Computed values

tetragonal Mo₄GaGe (P4/mmm) by MACE-MPA-0 (machine-learned potential) (remark: without LO-TO splitting) -> highest zone-center phonon frequency 225 cm⁻¹
orthorhombic ordered BaMg₀.₅Cd₁.₅Ge₂ (C222), +1% biaxial strain in the (001) plane by r²SCAN (remark: without LO-TO splitting) -> highest zone-center phonon frequency 235 cm⁻¹
rhombohedral ordered Mg₀.₅Zn₀.₅S₀.₅Se₀.₅ (R3m), at 1 GPa by r²SCAN (remark: without LO-TO splitting) -> highest zone-center phonon frequency 395 cm⁻¹
tetragonal Hf₂PdAg (P4/mmm) by r²SCAN (remark: without LO-TO splitting) -> highest zone-center phonon frequency 138 cm⁻¹